Within GGA-PBEsol, a Sn-on-Te substitution in rock-salt PbTe (Fm-3m, No. 225) (1-in-16 replacement) (remark: doubtful) is found to have a net spin moment of the cell of 0.243 μB and a largest spin moment on one atom of 0.060 μB.

K4AgAu3Zr2S8 (C2) was studied in HSE, where its calculated band gap equals 2.18 eV.

Y4CNS2 (P2/m) was studied in HSE, where its calculated band gap equals 0.00 eV.

Within HSE, Ta substituting for Sc in ScPt2Zn3 (P6/mmm) (1 in 6) (remark: doubtful: it includes the strain energy of another functional's geometry) is found to have a substitution energy of 2.00 eV.

Within HSE, Cd substituting for Zn in ZnIn2SiO6 (R-3) (1 in 4) is found to have a calculated widest gap near the Fermi level of 3.204 eV and a calculated gap between filled and empty levels of 3.204 eV.

Within r²SCAN, the (11-20) surface of Mn4NiAuN2 (P-6m2) (7.0 Å film) (remark: doubtful) is found to have a work function of 3.98 eV.

A neutral Zr antisite on the Hf site (5-fold site) in a sheet of Hf4S8Te2Zr (periodic cell with 30 atoms) was studied in HSE, where its calculated widest gap near the Fermi level equals 0.699 eV and its calculated gap between filled and empty levels equals 0.699 eV.

Within GGA-PBEsol, a Ge-on-Si substitution (site 4 of 4) in Pd2Si4TiZr (Pm, No. 6) (12.5% Ge doping) is found to have a density of states within about 0.4 eV of the Fermi level of 0.445 states/eV per atom.

Within r²SCAN, Sn substituting for V in CsVCl6 (F-43m) (1 in 4) is found to have a lattice constant a of 10.20 Å, a mean distance from the doped site to its 6 nearest neighbours of 2.449 Å and a change in volume per atom of 0.477 %.

The (100) face of SbSeU (P4/nmm, No. 129) (10.2 Å thick) was studied in GGA-PBEsol, where its surface energy equals 0.91 J/m2.

Within HSE, ordered Al1.5Ga0.5Se3 (Cm, No. 8) is found to have a density of 3.701 g/cm³, a mean distance to the nearest neighbour of 2.372 Å, a lattice constant a of 13.18 Å, a lattice constant b of 7.085 Å, a lattice constant c of 7.109 Å and a β of the conventional cell of 122.4 °.

The (110) face of ordered BeSe0.5Te0.5 (I-42d, No. 122) (5.7 Å thick) was studied in HSE, where its calculated band gap equals 2.20 eV.

Within SCAN+rVV10, the (110) face of Hf3Se4 (C2/m, No. 12) (13.7 Å thick) (remark: doubtful: it includes the strain energy of another functional's geometry) is found to have a surface energy of 0.97 J/m2.

Within HISS, the (001) surface of Al2V2O7 (C2/c) (9.7 Å film) is found to have an ionization energy of 8.45 eV.

Within r²SCAN, a Re-on-Mo substitution in MoTaTiW (F-43m, No. 216) (1-in-8 replacement) is found to have a substitution energy of -0.79 eV.

An I-on-Te substitution in Pd5ScTe (P4/mmm, No. 123) (1-in-4 replacement) was studied in PET-OMat-S (machine-learned potential), where its substitution energy equals 1.26 eV.